Zr5Sb3As in P63/mcm (r2SCAN structure) was studied in r2SCAN + Boltzmann transport with a constant mean free path (remark: not checked against measurements), where its [ρ(B) − ρ(0)]/ρ(0) (orbital, B ⊥ J, mean of three axes, Bλ = 100 T nm) equals 4.9 %, its [ρ(B) − ρ(0)]/ρ(0) (orbital, B ⊥ J, mean of three axes, Bλ = 1000 T nm) equals 96 %, its orbital Δρ$_∥$/ρ$_0$ averaged over three axes at Bℓ = 100 T·nm equals 3.0 % and its orbital Δρ$_∥$/ρ$_0$ averaged over three axes at Bℓ = 1000 T·nm equals 35 %.

Within r2SCAN+rVV10, the reaction B-O + H2 → B-H + H-O of one molecule with one B-O bond in BPSG oxide with atomic ratios B/Si = 3/14 and P/Si = 2/14 (simulation cell Si$_{28}$B$_6$P$_4$O$_{75}$) (for cleavage of an individual 1.35 Å B–O bond chosen for a low-lying transition state, target B bearing 3 O, departing O shared by 1 B and 1 Si, bridging angle 134°) (remark: not checked against measurements; the glass is a bond-switching model) is found to have a reactant complex energy with respect to the isolated molecule and the empty glass of 0.13 eV.

the gas-phase ion-pair formation e⁻ + GeH2(iPr) → GeH(iPr)⁺ + H⁻ + e⁻ was studied in ωB97M-V//ωB97X-D3(BJ) (remark: not checked against measurements), where its thermochemical reaction threshold ΔE(0 K) equals 9.50 eV.

Within PBE0-D3(BJ), gaseous YCp2(NMe2) is found to have a magnitude of the dipole moment of 0.72 D, a HOMO energy level of -5.47 eV, a calculated HOMO–LUMO gap of 4.27 eV, a zero-point vibrational energy of 653.0 kJ mol⁻¹, a standard molar entropy at 298 K of 503 J/(mol K) and a strongest IR band position (harmonic) of 792 cm⁻¹.

An O atom (of a hydroxyl; neighbours Zn at 2.25 Å (which has 5 O), In at 2.33 Å (6 O), In at 2.48 Å (5 O); H at 0.969 Å; 0.97 Å from the defect) at interstitial H (charge +1; as a hydroxyl; nearest metals Zn at 2.6 Å, In at 2.8 Å, Zn at 2.8 Å, In at 2.9 Å and Ga at 3.0 Å) in a-In–Ga–Zn–O with cation ratio In:Ga:Zn = 5:1:3 was studied in r2SCAN (remark: not checked against measurements; a learned potential made the glass; includes a lasting rearrangement of the glass; without the cell's charged background, about 0.2 eV higher per unit of positive charge; with the core hole its sign may differ), where its initial-state O 1s core-level binding energy shift relative to the O average in the defect-free film equals 0.57 eV and its initial-state contribution to the O 1s binding energy shift, referenced to the same atom with no defect present equals 1.15 eV.

Mg on Zn's site next to a vacancy of Zn in wurtzite ZnO in P63mc (charge +1, spin 3/2, about Cs symmetry, nucleus: Mg with 4 O at 1.92 to 1.98 Å, part of the defect, 4.74 Å from the atom with the most spin) was studied in HSE06 (remark: the isotropic part lacks core polarization), where its smallest-magnitude principal value of the ²⁵Mg hyperfine tensor equals 0.18 MHz, its magnesium-25 hyperfine interaction along the principal axis of second-strongest coupling equals 0.27 MHz and its principal value of A(²⁵Mg) with the greatest magnitude equals 0.34 MHz.

Within r2SCAN+rVV10, coherently strained Nb on Ir(110) (remark: this method missed its lab check on wetting) is found to have a wetting energy per atom for monolayer 1 (relative to unstrained bulk metal, negative if wetting is favorable) of -1.29 eV, a film growth energy per atom for monolayer 2, referenced to the relaxed bulk metal of 0.38 eV, a film growth energy per atom for monolayer 3, referenced to the relaxed bulk metal of 0.17 eV, a Δγ = (E$_{ML}$/sub − E$_{sub}$ − N E$_{bulk}$)/A of -1.99 J/m^2, a first-layer binding energy per atom with respect to isolated gas-phase atoms (positive if bound) of 8.05 eV and an energy of the substrate-capped first monolayer relative to the uncapped overlayer, per film atom of -0.35 eV.

The etch step F2(g) → F (on 1 Hf) + F (on 2 Hf) (F2 breaking its F-F bond) on pristine monoclinic HfO$_2$($\bar{1}$11) (1.31 nm² supercell) was studied in HSE06-D3(BJ)//r2SCAN+rVV10 (remark: not checked against measurements; other bonds change too), where its reaction energy ΔE$_r$ from the isolated reactants to the product equals -3.25 eV.